Calculated properties

| formula | space group | case | theory | remark | result |
|---|---|---|---|---|---|
| AgGaSTe | Cc, #9 | - | DFT-PBEsol | - | calculated minimum direct band gap 0.516 eV |
| La2Ag3NiAl2 | P3m1, #156 | - | DFT-r2SCAN | - | calculated density 6.769 g/cm^3; average nearest-neighbor distance 2.722 Å; cell parameter a 4.509 Å; cell length c 9.948 Å; average distance from the Ag site to its 10 nearest neighbors 2.953 Å |
| HfZrAg2Cu2Al2 | P-4m2 | - | r²SCAN+SOC | - | E_f -0.21 eV per atom |
| NaZnSb | P63/mmc, #194 | - | PET-MAD-S 1.6 (machine-learned potential) | - | softest optical mode frequency at q = 0 (negative if unstable) -31.54 1/cm |
| VNi2Si2 | I4/mmm, #139 | - | PET-OMat-S (machine-learned potential) | - | softest optical mode frequency at q = 0 (negative if unstable) 160.1 1/cm |
| Y2C electride | - | +3% shear strain between [11-20] and [1-100] | DFT-HSE06 | - | DOS within ~0.2 eV of E_F 0.559 states/eV per atom; average v_F 2.313 10⁵ m/s; total energy per atom referenced to zero strain 3.802 meV atom⁻¹; shear stress τ 1.759 GPa |
| CaSbN | P21/m, #11 | - | PBE0 | - | cell volume per atom 20.7 Å³ per atom |
| PbN3Cl | P21/m, #11 | - | DFT (LDA) | doubtful: it includes the strain energy of another functional's geometry | E_f -0.29 eV per atom |
| AgAuBr2Cl2 | P-1 | -3% biaxial strain in the (001) plane | rVV10 | without LO-TO splitting | highest-frequency Γ mode without LO–TO splitting 312 1/cm |
| ScZrSnN | P-6m2, #187 | - | BEEF-vdW | - | calculated energy gap 0.00 eV |
| Y4SbP2Se | P2/m | on the lattice of Y4AsP2Se | DFT-HSE06 | - | calculated energy gap 0.00 eV |
| MgCdZnTe3 | Cm | - | PET-OMAD-S (machine-learned potential) | - | isotropic shear modulus μ (Hill approximation) 15.10 GPa; Hill Young's modulus E_H 40.29 GPa; polycrystalline Poisson's ratio ν (Hill average) 0.334; isotropic aggregate V_P 3.448 km s⁻¹; transverse sound velocity v_t of the polycrystalline aggregate 1.721 km s⁻¹; Debye characteristic temperature from elastic data 181.6 K |
| Cd5MgS4Te2 | Pmm2, #25 | - | TASK | - | average electron effective mass 0.21 m_0 |
| PbZn4Se5 | Imm2, #44 | - | DFT-HSE06 | - | calculated energy gap 1.84 eV |
| LaYS2 | R3m | - | DFT-r2SCAN | - | electrical resistivity at 300 K 33.8 μΩ-cm |
| Cd7Se5Te2 | R3m, #160 | - | PET-OMat-S+D3(BJ) (machine-learned potential) | - | bulk modulus B 46 GPa |